Calculated properties

formula	space group	theory	remark	result
trigonal Mg18Zn17SnSe18S18	P3m1, No. 156	HSEsol	-	computed band gap including spin-orbit coupling 1.63 eV; theoretical density 3.72 g/cm^3; formation energy with respect to competing phases 60 meV per atom
triclinic SrSc7Cr8Te8O48	P-1, No. 2	r2SCAN+U	the magnetic order is undecided	total magnetic moment per atom 0.00 Bohr magnetons per atom
cubic La3Sn(110) surface	Pm-3m, No. 221	r2SCAN meta-GGA	-	surface energy 0.94 J/m²
ZrVO4	I41/a	r2SCAN+U	-	formation energy per atom -3.12 eV per atom
monoclinic SrMg3Ga2(311) surface	C2/m, No. 12	r2SCAN meta-GGA	-	work function φ 3.70 eV
rhombohedral PtGe64	R-3m, No. 166	DFT (PBEsol)	-	G-modulus 45 GPa; modulus of elasticity 110 GPa
tetragonal Sc5Ga2Sb	I4/mcm, No. 140	r2SCAN meta-GGA	-	total magnetic moment per atom 0.26 Bohr magnetons per atom
tetragonal Ba8AuBi5	I-4, No. 82	r2SCAN+rVV10	-	formation energy per atom -1.14 eV per atom